Simulation summary

[r2SCAN] Gd3Te4 (C2/m), hydrogen at an interstitial site (H(i)): E_b of one added H atom = -0.12 eV, relaxation volume of one H interstitial = 4.4 Å³, ΔM_tot of the cell on adding one H atom = 0.20 μ_B
[r2SCAN] Ta2YN4 (Cmcm), hydrogen at an interstitial site (H(i)): E_b of one added H atom = -0.80 eV, relaxation volume of one H interstitial = 2.7 Å³, ΔM_tot of the cell on adding one H atom = 0.00 μ_B
[r2SCAN] V2Ti2C3 (C2/m), hydrogen at an interstitial site (H(i)): E_b of one added H atom = 0.49 eV, relaxation volume of one H interstitial = 0.1 Å³, ΔM_tot of the cell on adding one H atom = 0.00 μ_B
[r2SCAN] LaAu4Cd2 (I4/mmm), interstitial H: E_b of one added H atom = -0.35 eV, relaxation volume of one H interstitial = 2.1 Å³, ΔM_tot of the cell on adding one H atom = 0.00 μ_B
[r2SCAN] GaPt2U (P63/mmc), hydrogen at an interstitial site (H(i)): E_b of one added H atom = -0.05 eV, relaxation volume of one H interstitial = 4.4 Å³, ΔM_tot of the cell on adding one H atom = 0.08 μ_B
[r2SCAN] Fe5SiB2 (I4/mcm), interstitial H: E_b of one added H atom = -0.34 eV, relaxation volume of one H interstitial = 2.3 Å³
[r2SCAN] SrCu4Zn8 (I4/mmm), interstitial H: E_b of one added H atom = -0.17 eV, relaxation volume of one H interstitial = 2.1 Å³, ΔM_tot of the cell on adding one H atom = 0.00 μ_B
[r2SCAN] Ni5Ge3 (C2/c), interstitial H: E_b of one added H atom = -0.35 eV, relaxation volume of one H interstitial = 3.2 Å³, ΔM_tot of the cell on adding one H atom = 0.00 μ_B
[r2SCAN+rVV10] La4Ge2Bi (I-42d), hydrogen at an interstitial site (H(i)): E_b of one added H atom = 0.90 eV, relaxation volume of one H interstitial = 5.9 Å³
[r2SCAN] W7Ta (Im-3m), hydrogen at an interstitial site (H(i)): E_b of one added H atom = -0.65 eV, relaxation volume of one H interstitial = 3.1 Å³, ΔM_tot of the cell on adding one H atom = 0.00 μ_B
[r2SCAN] Al3Cu2Tb (P6/mmm), hydrogen at an interstitial site (H(i)) (remark: 4f moments left out): E_b of one added H atom = -0.34 eV, relaxation volume of one H interstitial = 1.3 Å³, ΔM_tot of the cell on adding one H atom = 0.00 μ_B
[r2SCAN] Pd9GaSn2 (I4mm), interstitial H: E_b of one added H atom = 0.04 eV, relaxation volume of one H interstitial = 1.9 Å³, ΔM_tot of the cell on adding one H atom = 0.00 μ_B
[r2SCAN] GaMgTm (P-62m), hydrogen at an interstitial site (H(i)) (remark: 4f moments left out): E_b of one added H atom = -0.06 eV, relaxation volume of one H interstitial = 1.6 Å³, ΔM_tot of the cell on adding one H atom = 0.00 μ_B
[r2SCAN] Ca4Ni3C3N2 (C2/m), hydrogen at an interstitial site (H(i)): E_b of one added H atom = 0.37 eV, relaxation volume of one H interstitial = 4.0 Å³, ΔM_tot of the cell on adding one H atom = 0.00 μ_B
[r2SCAN] VP4 (C2/c), interstitial H: E_b of one added H atom = -0.56 eV, relaxation volume of one H interstitial = -0.8 Å³, ΔM_tot of the cell on adding one H atom = 1 μ_B
[r2SCAN] LaBa2O3 (Immm), hydrogen at an interstitial site (H(i)): E_b of one added H atom = 0.29 eV, relaxation volume of one H interstitial = 8.5 Å³, ΔM_tot of the cell on adding one H atom = 0.00 μ_B
[r2SCAN] CdPdPr (P-62m), hydrogen at an interstitial site (H(i)) (remark: 4f moments left out): E_b of one added H atom = 0.31 eV, relaxation volume of one H interstitial = 3.8 Å³, ΔM_tot of the cell on adding one H atom = 0.00 μ_B
[r2SCAN] Ga5Mn2Y (I4/mmm), hydrogen at an interstitial site (H(i)): E_b of one added H atom = -0.33 eV, relaxation volume of one H interstitial = 3.7 Å³, ΔM_tot of the cell on adding one H atom = 0.06 μ_B
[r2SCAN] pyrite-type Bi2Pt, hydrogen at an interstitial site (H(i)): E_b of one added H atom = -0.50 eV, relaxation volume of one H interstitial = 5.8 Å³, ΔM_tot of the cell on adding one H atom = 0.00 μ_B
[r2SCAN] Ag4Sc (I4/m), hydrogen at an interstitial site (H(i)) (remark: in a cell of 10 atoms): E_b of one added H atom = -0.13 eV, relaxation volume of one H interstitial = 2.7 Å³
[r2SCAN] Pt2USi (Pnma), hydrogen at an interstitial site (H(i)): E_b of one added H atom = -0.30 eV, relaxation volume of one H interstitial = 3.3 Å³, ΔM_tot of the cell on adding one H atom = 0.05 μ_B
[r2SCAN] rhombohedral Ni7Pr2, hydrogen at an interstitial site (H(i)) (remark: 4f moments left out): E_b of one added H atom = 0.34 eV, relaxation volume of one H interstitial = 3.5 Å³, ΔM_tot of the cell on adding one H atom = -0.51 μ_B
[r2SCAN] Al4ZrC4 (P-3m1), hydrogen at an interstitial site (H(i)): E_b of one added H atom = -0.03 eV, relaxation volume of one H interstitial = 1.6 Å³, ΔM_tot of the cell on adding one H atom = 0.00 μ_B
[r2SCAN] monoclinic CoGe, hydrogen at an interstitial site (H(i)): E_b of one added H atom = -0.34 eV, relaxation volume of one H interstitial = 2.7 Å³, ΔM_tot of the cell on adding one H atom = 0.00 μ_B